Simulation summary

r2SCAN run on MnFePdNi (space group P3m1), (11-20) surface, 6.4 Å film (remark: doubtful) finished: vacuum work function = 4.04 eV
DD-r2SCANH run on ilmenite-type ZnSiO3 (space group R-3), Sn_Si center, x_Sn = 25% finished: theoretical widest band gap in the vicinity of the Fermi level = 6.519 eV, theoretical E_gap (HOMO-LUMO) = 6.519 eV
r2SCAN run on MgHgS2 (space group I-42d), Cl_S center, substituted fraction x = 1/16 finished: cell length a = 5.822 Å, unit-cell edge length c = 11.69 Å, average bond length at the dopant site (4 nearest neighbors) = 2.821 Å, ΔV_atom/V_atom = 2.171 %
HSE06 run on SrAg2Al2 (space group I4/mmm), (100) facet, 6.5 Å slab finished: theoretical band gap = 0.00 eV